DFT results

Within rev-vdW-DF2, the step SiBr* + H* → HBr* + Si* on the (110) facet of W (remark: this method missed its lab check; only an estimate, as no saddle converged) is found to have an ETS − EIS, with the reactants adsorbed separately as the initial state of 2.24 eV.
Within RPBE at r2SCAN's lattice, the (Cl_Se–H_i) defect complex in zincblende SeZn (orthorhombic C_2v center, charge q = 0) is found to have an average H–Zn bond length (2 bonds of the defect H, 64-site supercell, single k-point) of 1.699 Å and an average Cl–Zn bond length (2 bonds of the defect Cl, 64-site supercell, single k-point) of 2.385 Å.
The (Al_Sc–F_O) defect complex in cubic O3Sc2 (lowest-energy configuration for each charge state) was studied in DD-r2SCAN (remark: not checked against measurements), where its (+1/0) defect level above the top of the valence band equals 5.92 eV, its d(ET − EV)/dp, +1/0 level equals 7 meV/GPa and its ∂(E_CBM − ε(+1/0))/∂P equals 1 meV/GPa.
interstitial F at the coincidence interface of C54 TiSi2(001) with N-terminated wurtzite AlN(000-1) (one solute atom per 0.79 nm², matched at 4:9 surface cells, rotated by 0.1°, AlN strained by 2.5% and 1.9%, with a the shortest axis and c the longest) was studied in r²SCAN (remark: not checked against measurements; an idealized interface, with no sites tried inside the AlN; the fracture surfaces are metastable; a lower, rearranged form on a fracture surface isn't counted; the conductor would break within itself first), where its ΔEFS of an interstitial solute, bulk TiSi2 site to TiSi2 fracture surface (negative if bound) equals -5.38 eV.
Within PBE0-D3(BJ)/SMD//B3LYP-D4, the aqueous cleavage of the Si-O bond of Si(CH3)(OH)2-OSiH3 (a cluster model of a low-k organosilicate) by HF2⁻ (4 further explicit waters, etchant at 1 mol/L, associative path) (remark: this method missed its lab check; the change with temperature is unreliable) is found to have a log10 k (Eyring, per bond, k in s⁻¹, 80 °C, 1 M etchant) of 2.8.
The reaction Si-O + HBr → Si-Br + H-O of one molecule with one Si-O bond in bond-switching model of amorphous SiO2 at normal density (scission of a representative 1.6 Å bond, with 4 O around the attacked silicon and 2 Si subtending 147° at the leaving oxygen) was studied in r2SCAN on r2SCAN+rVV10 geometries (remark: barely checked against measurements; the glass is a bond-switching model; probably about 0.2 eV too low, to judge by coupled cluster on molecules; the highest of 3 saddles; the attacked bond doesn't fully break; a higher saddle may lie on the way), where its E(TS) − E(free molecule) − E(empty glass) equals 2.32 eV and its barrier to reaction from the molecule's energetically most favourable state beside the bond equals 1.97 eV.
The (Li_Al–Zn_Al) defect complex in w-AlN (charge -1, spin 1, about Cs symmetry, nucleus: N with 3 Al at 1.85 to 1.86 Å and 1 Zn at 2.04 Å, 5.19 Å from the atom with the most spin) was studied in HSE, where its principal component of A(¹⁴N) with the smallest absolute value equals 1.44 MHz, its intermediate-magnitude principal value of the ¹⁴N hyperfine tensor equals 1.48 MHz, its ¹⁴N hyperfine A-tensor eigenvalue with the largest absolute value equals 8.13 MHz and its core-polarization contribution to the ¹⁴N isotropic hyperfine coupling constant equals -2.14 MHz.
Within rev-vdW-DF2//r2SCAN+rVV10, the reaction H(surface) + HF(g) → F(surface) + H2(g) on (2×1)-reconstructed Ge(100) with one H on every dimer atom after H→F exchange of 3.1 per nm² (1.28 nm^2 surface supercell) (remark: r2SCAN+rVV10 missed its lab check on metals) is found to have an avg. reaction energy, zero to current coverage of -0.37 eV and a mean reaction energy between 1.6 nm⁻² and this coverage of -0.35 eV.
SiH2I2 adsorbed on Ru/Si-terminated CsCl-type RuSi(110) precovered with 16.5 Ru per nm² (cell cross-section 0.97 nm^2) was studied in rev-vdW-DF2 (remark: the program warned about an electronic state; an adsorbed state may be short-lived; it may split as it lands), where its smallest bond length between I of the adsorbate and Ru of the surface equals 2.67 Å, its I–Si bond length in the adsorbate equals 2.51 Å and its Si–H bond length in the adsorbate equals 1.49 Å.
Br-covered CoSi2(111), Si-Co-Si trilayer terminated (12.8 Br per nm², starting from the bare surface) (1.10 nm^2 surface supercell) was studied in RPBE//r2SCAN+rVV10 (remark: a rebuilt layer, which a real surface needn't reach), where its E_vac − EF equals 4.80 eV and its ΔΦ relative to the unmodified surface equals -0.25 eV.
Within r²SCAN, one impact of a neutral 25 eV Ne atom on rearranged a-Si3N4 slab with NH2 and NH species (incident along the normal, aimed at a point 0.1 Å from the highest Si atom, on a line that passes 0.60 Å from H 0.7 Å above the top and 0.66 Å from N at the top, slab at 0 K, at the moment of the greatest force on the projectile) (remark: not checked against measurements; one trajectory, not a mean; a learned potential made the glass) is found to have a potential energy relative to the slab at rest and the projectile at infinity of 8.71 eV.
Within LAK with a full core hole on r2SCAN geometries, an O atom (neighbours Ga at 1.88 Å (which has 4 O), Zn at 1.96 Å (4 O), Zn at 2.09 Å (4 O), Zn at 2.18 Å (4 O); 2.66 Å from the defect) at an O vacancy (charge +2; the missing O was bonded to 1 Ga and 2 Zn; nearest metals Zn at 2.3 Å, Zn at 2.6 Å, Zn at 2.7 Å, Zn at 2.7 Å and Ga at 3.1 Å) in amorphous Ga-Zn mixed oxide with a molar Ga-to-Zn ratio of 1:5 (broadening of 1 eV, energy axis shifted so the ZnO peak matches experiment) (remark: not checked against measurements; a learned potential made the glass; includes a lasting rearrangement of the glass) is found to have a σ_peak (O K-edge absorption, 1st of 3 peaks) of 1.00 Mb, a cross section at the 2nd of 3 maxima in the O K-edge NEXAFS of 0.86 Mb and a photoabsorption cross-section σ at the 3rd of 3 O K-edge peaks of 0.56 Mb.
Zn on Si's site next to interstitial Na in diamond cubic Si [Fd-3m] (net spin 1 μB at charge 0 and 0 μB at charge -1) was studied in DD-r2SCAN (remark: such values missed their lab check), where its reorganisation energy λ for q = 0, starting at the q = -1 equilibrium geometry equals 0.08 eV, its S (q = 0, from the q = -1 geometry) equals 4.6, its effective phonon frequency ħΩ for charge state 0 in the 0/-1 configuration coordinate diagram equals 18 meV, its reorganisation energy λ for q = -1, starting at the q = 0 equilibrium geometry equals 0.19 eV, its S (q = -1, from the q = 0 geometry) equals 7.1 and its effective phonon frequency ħΩ for charge state -1 in the 0/-1 configuration coordinate diagram equals 27 meV.
Interstitial Li in ScAl7N8 [Cm] (an ordered alloy) was studied in r²SCAN (remark: this charge state isn't settled), where its nearest-neighbour Li–N distance, charge state 0 equals 1.87 Å.
Within r2SCAN+rVV10, the reaction O(surface) + 1/2 S2(g) → S(surface) + 1/2 O2(g) on initially bare rutile GeO2(110), after replacing 0.9 O per nm² by S (1.07 nm^2 surface supercell) (remark: not checked against measurements; sensitive to the slab's thickness) is found to have an avg. reaction energy, zero to current coverage of 1.65 eV.
atomic I adsorbed on Ni/Si-terminated NiSi(111) precovered with 8.6 CO per nm² (1.16 nm² cell) was studied in r2SCAN+rVV10//rev-vdW-DF2 (remark: the same calculation in rev-vdW-DF2 missed its lab check on clean surfaces; the surface itself rearranges; the layer rearranges into a higher form than its reference, and a lower one may exist), where its chemisorption or physisorption energy (negative if bound) equals -2.25 eV and its ΔΔE_ads vs. clean surface (positive = weaker binding) equals 0.66 eV.
The Fe_i defect in cubic AlSb (1×10^20 uncharged defects per cm³, each with 2 unpaired electrons) was studied in PBEsol (partly with r2SCAN force constants) + T-matrix and Boltzmann transport (remark: the same calculation in r2SCAN missed its lab check; leaves out scattering by the defect's spin or reorientation), where its LTC at room temperature with the defect modelled as massless and altering only the interatomic force constants equals 28.3 W/mK.
the abstraction Si(OCH3)4(g) + O(g) → Si(OCH2)(OCH3)3(g) + OH(g) was studied in transition-state theory with Eckart tunneling on r2SCAN-D4//ωB97X-D3(BJ), where its log₁₀ of the rate coefficient in cm³ molecule⁻¹ s⁻¹ at 100 °C in the high-pressure limit equals -9.2, its log₁₀ of the rate coefficient in cm³ molecule⁻¹ s⁻¹ at 200 °C in the high-pressure limit equals -9.2, its log₁₀ of the rate coefficient in cm³ molecule⁻¹ s⁻¹ at 300 °C in the high-pressure limit equals -9.3 and its log₁₀ of the rate coefficient in cm³ molecule⁻¹ s⁻¹ at 400 °C in the high-pressure limit equals -9.4.
The Al_i defect in zincblende BP (net charge: +2, unpaired electrons: 1) was studied in GGA-PBEsol (remark: from a small supercell, whose images affect the defect strongly), where its Al-B bond length (4 nearest B atoms) equals 2.05 Å and its Al-P bond length (6 nearest P atoms) equals 2.38 Å.
An Al atom (bonded to 3 N at 1.81 Å; 2.4 Å from the defect's centre; 3.4 Å into the Al0.25Ga0.75N from the interface at the N face (000-1) of GaN) at an N vacancy (charge +3; 4.1 Å into the Al0.25Ga0.75N from the interface at the N face (000-1) of GaN) in a stack of commensurately strained Al0.25Ga0.75N on (0001) GaN was studied in r2SCAN ΔSCF on HSE06 geometries (remark: atoms' shifts narrowly missed their lab check; one small model of the interface; the alloy is an ordered stand-in; a final state kept from drawing electrons into an empty level; the frozen core made Al's shifts 12% off in test molecules), where its Al 2p core-level shift relative to the mean binding energy inside defect-free Al0.25Ga0.75N equals 1.65 eV.
Within rev-vdW-DF2, an ordered monolayer of the thiol C7H8S (R-SH → RS* + H*, R = benzyl, H* on a surface anion) on adsorbate-free anatase TiO2(101) (Γ = 2.58 molecules nm⁻², 1/cell) (remark: this kind of calculation missed its lab check; such tilts were far too large; protons moved, so the layer isn't quite the equation's product) is found to have a tilt angle of the tails relative to the surface normal of 71 deg.
the aqueous cleavage of the Si-F bond of Si(OH)3-F by OH⁻ (1 further explicit water, etchant at 1 mol/L, associative path) was studied in B3LYP-D4/C-PCM (remark: this method missed its lab check; with so few waters the barrier may be far off), where its Gibbs free energy increase at 25 °C between the two points that define the ωB97M-V barrier equals 56.3 kJ/mol.
Within r2SCAN ΔSCF on HSE06 geometries, an O atom (bonded to 1 Al at 1.77 Å and 2 In at 2.02 to 2.15 Å; 3.1 Å from the defect's centre; 2.0 Å into the amorphous InGaZnO4 from the interface) at an O vacancy with added S (charge 0; 1.6 Å into the amorphous InGaZnO4 from the interface) in a stack of Al2O3 on InGaZnO4 (both amorphous) (remark: atoms' shifts narrowly missed their lab check; one small model of the interface) is found to have an oxygen 1s binding energy minus its average over the interior of the amorphous InGaZnO4 lacking the defect of -0.77 eV.
one Zr atom on free-standing monolayer GaS with one S vacancy in the upper face was studied in RPBE on r2SCAN+rVV10 geometries (remark: the same calculation in r2SCAN+rVV10 missed its lab check; a lower state that displaces an atom of the sheet isn't counted), where its Eb at the lowest-energy site, relative to the free atom (positive = bound) equals 4.42 eV and its energy of the most strongly bound site measured from the adatom state on the pristine sheet equals -1.48 eV.